Computed values

Crystal  Symmetry  System  Theory  Remark  Result
Al substituting for In near the a-Al2O3/a-In3GaZn2O8 interface  -  a-In3GaZn2O8 side, 6.6 Å from interface 1, site with 6 O nearest neighbors  TASK  one site in one model; shallow levels aren't counted  lowest-formation-energy charge state across the whole amorphous In3GaZn2O8 band gap 0.00 e
the gas-phase ligand exchange RuF5 + SiH3N(CH3)2 → Ru(N(CH3)2)F4 + SiH3F  -  -  transition-state theory with Eckart tunneling on r2SCAN-D4//ωB97X-D3(BJ)  not checked against measurements; in ωB97M-V at 300 °C it's limited by collisions, so only an upper bound; needs a change of spin, so may be far slower; overstated, as the saddle lies below the reactants  log₁₀ k∞(100 °C) on the quartet PES (k∞ in cm³ molecule⁻¹ s⁻¹) -9.5; log₁₀ k∞(200 °C) on the quartet PES (k∞ in cm³ molecule⁻¹ s⁻¹) -9.5; log₁₀ k∞(300 °C) on the quartet PES (k∞ in cm³ molecule⁻¹ s⁻¹) -9.4; log₁₀ k∞(400 °C) on the quartet PES (k∞ in cm³ molecule⁻¹ s⁻¹) -9.4
Ag  Fm-3m  interstitial N next to a vacancy of Ag  RPBE + defect scattering theory  -  residual resistivity increase per at.% of defects, dilute limit 10.3 μΩ cm per at.%
clean GaN(000-1)-(2×2) with Ga adatoms  -  neutral S atom on N's site, 1.05 nm² surface cell  HSE06-D3(BJ)//r2SCAN+rVV10  r2SCAN+rVV10 missed its lab check; the polar slab has an unscreened field; the reference has a trapped carrier, so it depends on that one's depth  segregation energy E(adatom-bearing top-layer site) − E(atomic layer 5) -1.57 eV; segregation energy to a threefold site of the outermost atomic layer from the fifth (negative values favor segregation) -1.52 eV; relative energy of the impurity in the third vs. the fifth atomic layer (negative if the third is more stable) -1.03 eV
reaction between surface-bound Ta(CH3O)2(NH2) and one hydrogen adatom to give Ta(CH3O)(NH2) and CH3OH, both adsorbed, on the N-terminated (10-11) face of epsilon-phase TaN  -  -  RPBE//rev-vdW-DF2  probably too high; only an estimate, as no saddle converged  ΔE‡ from the separately adsorbed reactants 1.57 eV
the reaction IrCl(CO)3* → IrCl(CO)2* + CO* on Ir(111) precovered with 5.8 CH3 per nm²  -  1.03 nm² cell  harmonic transition-state theory on rev-vdW-DF2  this method missed its lab check on clean surfaces' barriers; an adsorbed state may be short-lived; the saddle has no imaginary mode on a rigid slab; the layer rearranges into a higher form than its reference, and a lower one may exist; may be too fast, as any rise to the separated fragments isn't counted  log₁₀ of the forward rate constant kf (s⁻¹) at 200 °C 9.5; log₁₀ of the forward rate constant kf (s⁻¹) at 300 °C 10.1; log₁₀ of the forward rate constant kf (s⁻¹) at 400 °C 10.5
otherwise H-covered Si(001)-(2×1) with SB steps (rebonded)  -  reaction Br* + H* → HBr(g) (recombinative desorption) at the two atoms of the upper terrace's last dimer (Si-Br and Si-H), 4.73 nm² surface cell  r2SCAN+rVV10  a structure isn't fully relaxed  zero-point vibrational energy (ZPVE) correction to the reaction energy for forming the separated products -0.08 eV
Cu  Fm-3m, no. 225  Pd impurity on the (111) surface, non-reconstructed (557) slab, (100)-type close-packed steps, terraces 12.4 Å across, Pd_ad in a terrace hcp site, line density 1/(7.6 Å) parallel to the step  DFT (PBEsol)  -  height h above the ideal (unrelaxed) terrace 1.87 angstrom; minimum Pd-Cu distance 2.43 angstrom
monoclinic HfO2  P21/c, no. 14  S_O-W_Hf associate, charge +1, spin 1/2, on the O site with 4 Hf at a mean 2.20 Å, about C1 symmetry, nucleus: Hf with 7 O at 2.05 to 2.24 Å, 3.42 Å from the atom with the most spin  PBEsol on HSE06 geometries  hardly checked against measurements for such a metal; the isotropic part lacks core polarization  isotropic hyperfine coupling constant of ¹⁷⁷Hf 26.8 MHz; ¹⁷⁷Hf anisotropic hyperfine parameter b (A∥ = a + 2b) 1.01 MHz
O interstitial in low-density amorphous InGaZnO4 (4.75 g/cm³)  -  at a site where it rests at charge 0 as a peroxide ion, with O bonded to Ga at 1.90 Å, In at 2.28 Å, and O bonded to Zn at 2.15 Å, In at 2.25 Å, In at 2.26 Å  DD-PBE0  a learned potential made the glass; not checked against measurements, and a related check on crystals missed; a single hole may be bound too weakly; one site in one model; includes a lasting rearrangement of the glass; a lower form of another sort isn't counted  effective Hubbard correlation energy U of the defect -1.29 eV
short-circuited W(110)/Pca2_1-HfO2(001)/W(110) heterostructure  -  8 cation planes thick, bcc W strained to fit the film, abrupt single-domain model, polarization counted from cubic fluorite, with 1/2 O removed for each outermost cation at its top interface, polarized away from the top interface  LDA on r2SCAN+rVV10 geometries  not checked against measurements; includes any change in the interface's reconstruction  energy relative to the stoichiometric interface (O2 reference at 0 K, uncorrected) 4.67 eV per O removed
bare NiSi(010), in the setting Pnma, whose b is the shortest axis  -  N atom (bonded to 2 C and Si, and to Si of the surface) of intact adsorbed SiH3(NMe2), coverage 0.89 per nm²  RPBE ΔSCF on r2SCAN+rVV10 geometries  not checked against measurements; the thin slab distorts; the surface is metastable, as it has a lower form  core-level N 1s binding-energy shift (relative to N bonded to 2 C and Si in gaseous SiH3(NMe2), after adding the adsorbate-free surface's work function) 0.30 eV
gallium zinc oxide (amorphous, 1 Ga per 1 Zn)  -  Ga atom (neighbours O at 1.86, 1.86 and 1.89 Å; H at 1.69 Å; nearest metal Zn at 2.82 Å; 1.69 Å from the defect) at an O vacancy holding one H (charge 0; as H on metal; the missing O was bonded to 1 Ga and 2 Zn; nearest metals Ga at 1.7 Å, Zn at 2.0 Å, Zn at 2.1 Å, Ga at 2.9 Å and Zn at 3.3 Å)  HSE06 on r2SCAN geometries  not checked against measurements; a learned potential made the glass; it may ionize in a larger cell; this method's Ga and In couplings were 30 to 70% too small in two measured radicals; the isotropic part lacks core polarization; this form is never the stable one in HSE06  a_iso for ⁶⁹Ga 75.0 MHz; smallest-magnitude principal value of the ⁶⁹Ga hyperfine tensor 57.0 MHz; principal value of A(⁶⁹Ga) with the second-largest magnitude 64.0 MHz; ⁶⁹Ga hyperfine principal value (largest in magnitude) 105 MHz
amorphous InGaZnO_x (In/Ga/Zn molar ratio 1/4/1)  -  Ga atom (bonded to 4 O; 2.76 Å from the defect) at interstitial H (charge -1; as a hydroxyl; nearest metals Ga at 2.4 Å, Zn at 2.5 Å, Ga at 2.8 Å, In at 2.8 Å and Zn at 3.0 Å)  DFT (r2SCAN)  not checked against measurements; a learned potential made the glass; metals trap two of the electrons, and in HSE06 such forms are almost never as stable as charge +1; without the cell's charged background, about 0.2 eV higher per unit of positive charge; with the core hole its sign may differ  initial-state contribution to the Ga 1s binding energy shift from the average over Ga atoms in the defect-free film -0.01 eV; initial-state gallium 1s core-electron binding energy minus that of the same atom without the defect 0.05 eV
tetragonal P42/nmc Hf0.5Zr0.5O2 co-doped with Al on 6.25% of cation sites and H on 3.12% of anion sites  -  fully relaxed, single Hf15Zr15Al2O62H2 SQS  HSE06 on r2SCAN+rVV10 geometries  not checked against measurements; the tetragonal cell is distorted, and is tetragonal only on average  highest occupied state relative to that of the ferroelectric Pca2_1 phase (anion alignment) -0.08 eV; conduction band minimum relative to that of the polar Pca21 phase (aligned at the anions) 0.00 eV
gas-phase dissociative ionization e⁻ + AsMe2(NEtMe) → AsMe(NEtMe)⁺ + CH3 + 2 e⁻  -  -  ωB97M-V//ωB97X-D3(BJ)  not checked against measurements  reaction threshold energy from thermochemistry at 0 K 8.89 eV
bare W(110)  -  surface W atom (bonded to 10 W, and to N of the adsorbate; 0.1 Å above the adsorbate-free surface's top heavy atom; one of 2 alike) beside intact adsorbed NH2, coverage 0.88 per nm²  r2SCAN on r2SCAN+rVV10 geometries  at best metastable, as a reacted form is lower  atoms-in-molecules (AIM) charge on W in the ground state 0.29 e; final-state Bader charge of W, including the core-hole charge -0.29 e
β-Ga2O3  C2/m, no. 12  Fe_Ga-In_Ga associate, charge 0, spin 5/2, on the Ga site with 6 O at a mean 2.00 Å and the Ga site with 6 O at a mean 2.00 Å, about C1 symmetry, nucleus: Fe with 6 O at 1.94 to 2.12 Å, part of the defect and with the most spin  hybrid DFT (HSE06)  -  spin density integrated over the atom's Voronoi cell 4.306 electrons; PAW-sphere s spin population of the atom 0.012 electrons; integrated p spin density inside the atomic PAW sphere 0.021 electrons; atomic d spin population ρd (PAW sphere) 4.236 electrons
ScF3(100) (5-fold-coordinated site)  -  ligand transfer F* + SiCl3(CH3) → Cl* + SiFCl2(CH3), which hands Cl to a top Sc atom (originally bonded to 5 F), 1.62 nm² surface cell  HSE06-D3(BJ)//r2SCAN+rVV10  not checked against measurements  energy of the most strongly bound state found relative to the separated reactants -1.35 eV; ΔE_rxn from the most strongly bound state found to the separated products 0.97 eV
w-AlN  -  Y_Al-Y_Al associate, charge -1, spin 1/2, about Cs symmetry, nucleus: Al with 4 N at 1.79 to 1.92 Å, 3.28 Å from the atom with the most spin  r2SCAN on HSE06 geometries  the isotropic part lacks core polarization  a_iso(²⁷Al) 11.6 MHz; ²⁷Al dipolar hyperfine coupling b (A∥ = a_iso + 2b) 0.47 MHz
amorphous In-Zn oxide (In:Zn = 2:1)  -  In atom (bonded to 6 O; 3.84 Å from the defect) at interstitial H (charge +1; as a hydroxyl; nearest metals Zn at 2.3 Å, In at 2.6 Å, In at 2.7 Å, In at 2.7 Å and In at 2.8 Å)  DFT (r2SCAN)  not checked against measurements; a learned potential made the glass; the structure isn't a minimum in HSE06; without the cell's charged background, about 0.2 eV higher per unit of positive charge; with the core hole its sign may differ  initial-state contribution to the In 1s binding energy shift from the average over In atoms in the defect-free film 0.25 eV; initial-state indium 1s core-electron binding energy minus that of the same atom without the defect 0.06 eV
alpha-quartz SiO2  P3221, no. 154  F_i, total magnetic moment 0 μB for q = +1 and 1 μB for q = 0, metastable configuration at q = 0  HISS  the same atoms are lower as another defect  configuration coordinate displacement ΔQ for the +1/0 transition 3.19 amu^½ Å; maximum ionic displacement between the +1 and 0 charge states 0.32 angstrom
hydroxylated (-111) surface of monoclinic ZrO2 with 4.5 bridging OH groups per nm²  -  C atom (bonded to 3 H and N; one of 8 alike) of intact adsorbed Hf(NMe2)4, coverage = 0.75/nm2  r2SCAN+rVV10  a bond of the surface opens  shortest C–H bond length 1.09 angstrom; max. C-H bond distance 1.10 angstrom; d_C-N 1.46 angstrom; perpendicular height above the outermost heavy atom of the adsorbate-free substrate 1.6 angstrom
reaction Al(N(CH3)2)3* + CuCl* → Al(N(CH3)2)3Cl* + Cu* on Al/Cu-terminated η2-CuAl(001) (axes b < c < a)  -  -  RPBE//rev-vdW-DF2  this method puts whole depositions too far uphill  reaction energy with each species adsorbed separately 0.40 eV
SiH2CH3 adsorbed on Si-terminated PtSi(011) (axes b < a < c) precovered with 15.8 Si per nm²  -  1.58 nm² cell  RPBE//rev-vdW-DF2  the same calculation in rev-vdW-DF2 missed its lab check on clean surfaces; the surface itself rearranges; the layer rearranges into a lower form than its reference; the search may have missed a lower arrangement of the layer  formation energy w.r.t. CH4(g) + SiH4(g) + H2(g) -0.10 eV; adsorption energy penalty vs. the clean surface (positive = weaker binding) 0.13 eV
hexagonal BN  -  Mg_B-V_N associate, at the measured lattice, charge -1, spin 1/2, about Cs symmetry, nucleus: N with 3 B at 1.46 to 1.55 Å, 1.55 Å from the atom with the most spin, mean of 2 alike  r2SCAN on HSE06 geometries  -  CQ(¹⁴N) 1.14 MHz; spin density integrated over the atom's Voronoi cell 0.017 electrons
an O vacancy near the interface of amorphous SiO2 on monolayer MoS2  -  4.0 Å into the amorphous SiO2 from interface 2, at a site bonded to 2 Si  HISS  one site in one model; the same calculation in HSE06 missed its lab check  Hubbard U of the defect level, U_eff, with q = +1 as the middle charge state -0.31 eV
cleavage of Al(CH3)2Cl* into Al(CH3)2* and Cl* on CoAl(110) with Al/Co termination and 6.6 preadsorbed Cl per nm²  -  surface cell area 0.91 nm²  harmonic transition-state theory on RPBE//rev-vdW-DF2  an adsorbed state may be short-lived; the program warned about an electronic state; the layer rearranges into a higher form than its reference, and a lower one may exist; no saddle, and the path may rise further; may be too fast, as any rise to the separated fragments isn't counted; the reactant is unbound in this method, so this means little  log₁₀ of the forward rate constant kf (s⁻¹) at 200 °C 7.5; log₁₀ of the forward rate constant kf (s⁻¹) at 300 °C 8.4; log₁₀ of the forward rate constant kf (s⁻¹) at 400 °C 9.0
zinc-blende GaP  -  Hg_Ga, M_tot = 1 μ_B at q = 0, M_tot = 0 μ_B at q = -1  DD-r2SCAN  depends on the cell's size  acceptor level (-1/0) above Ev 0.25 eV; acceptor level (-1/0) below Ec 2.11 eV
Y-doped polar orthorhombic Hf0.5Zr0.5O2 (Pca2₁) with Y on 12.5% of cation sites and charge-compensating vacancies on 3.12% of O sites  -  film orientation (001), 0% biaxial strain, single quasi-random Hf14Zr14Y4O62 supercell, lowest unconstrained path located for switching 32 formula units  DFT (r2SCAN)  not checked against measurements  energy barrier for polarization reversal 61.4 meV per formula unit
boron diffusion from below toward the Ru(10-11) surface  -  from the preferred subsurface site in the top 2.15 Å to the preferred adsorption site, at 1.5 B atoms per nm²  r2SCAN+rVV10 on rescaled rev-vdW-DF2 geometries  not checked against measurements; a host atom moved far off its site  overall barrier height excluding zero-point energy 0.37 eV
zinc-blende SiGe  -  Ir_Si, an ordered alloy, charge 0, spin 1/2, about C3v symmetry, nucleus: Ge with 1 Ir at 2.39 Å and 3 Si at 2.39 Å, 2.39 Å from the atom with the most spin  hybrid DFT (HSE06)  -  spin density integrated over the atom's Voronoi cell 0.166 electrons; PAW-sphere s spin population of the atom 0.011 electrons; integrated p spin density inside the atomic PAW sphere 0.078 electrons; atomic d spin population ρd (PAW sphere) -0.001 electrons